rev-vdW-DF2 run on PH3/Cu(111) adsorption system finished: shortest P–Cu bond length between adsorbate and surface = 2.25 angstrom, internal P-H bond length of the adsorbate = 1.42 angstrom